Simulation summary

According to B2GP-PLYP-D3(BJ)//ωB97X-D3(BJ), the gas-phase dissociative electron attachment e⁻ + BCl2Br → BCl2 + Br⁻ (remark: not checked against measurements) has a thermodynamic threshold energy at 0 K of 0.98 eV.
According to r2SCAN-D4//ωB97X-D3(BJ), the gas-phase ion-pair formation e⁻ + SiMe2(SMe) → SiMe(SMe)⁺ + CH3⁻ + e⁻ (remark: not checked against measurements) has a thermodynamic threshold energy at 0 K of 10.03 eV.
At the ωB97M-V//ωB97X-D3(BJ) level, ion-pair production in the gas phase (e + AgCl(C2H4) → C2H4⁺ + AgCl⁻ + e) (remark: not checked against measurements) shows a thermodynamic threshold energy at 0 K of 9.88 eV.
According to CCSD(T)//ωB97X-D3(BJ), the gas-phase ion-pair formation e⁻ + SiMe2(NHSiMe3) → SiMe2⁻ + NHSiMe3⁺ (rearranged) + e⁻ (remark: not checked against measurements) has a thermodynamic threshold energy at 0 K of 8.96 eV.